Calculated properties

## Pb3SnS2Se2 (space group P-1)
DFT (r2SCAN) results
lattice parameter along the a axis: 4.268 Å
lattice constant b: 7.394 Å
unit-cell parameter c: 7.397 Å

## In3AsSb2 (space group Cm)
DFT (PBEsol) results
lattice parameter along the a axis: 6.119 Å
lattice constant b: 5.853 Å
unit-cell parameter c: 17.38 Å

## Ba2AgO6I (space group R-3), Br_I, sublattice concentration 1/4
DFT (r2SCAN) results
lattice parameter along the a axis: 5.981 Å
unit-cell parameter c: 14.47 Å
per-atom volume change ΔV/V0: -1.888 %

## Heusler TiCo2Al (space group Fm-3m), Pt substituting for Ti, 1 in 8
DFT (r2SCAN) results
lattice parameter along the a axis: 5.807 Å
average distance from the dopant site to its 8 nearest neighbors: 2.533 Å
per-atom volume change ΔV/V0: 0.443 %

## Rb3Na2AuSb2 (space group R-3m)
DFT (r2SCAN) results
lattice parameter along the a axis: 5.801 Å
unit-cell parameter c: 28.32 Å
ρ: 4.484 g/cc
mean nearest-neighbour distance: 3.179 Å
shortest interatomic distance d_min: 2.678 Å

## AuNiBi2 (space group P-3m1)
DFT (r2SCAN) results
lattice parameter along the a axis: 4.359 Å
unit-cell parameter c: 5.456 Å

## Hf2ZrTaS8 (space group Cm), As_S (site 6 of 8), sublattice concentration 1/16
r²SCAN+D3(BJ) results
lattice parameter along the a axis: 24.34 Å
lattice constant b: 3.580 Å
unit-cell parameter c: 6.221 Å
average distance from the dopant site to its 3 nearest neighbors: 2.611 Å
per-atom volume change ΔV/V0: 1.083 %

## Zr6C3O2 (space group C2/m)
DFT (r2SCAN) results
lattice parameter along the a axis: 5.714 Å
lattice constant b: 9.885 Å
unit-cell parameter c: 5.695 Å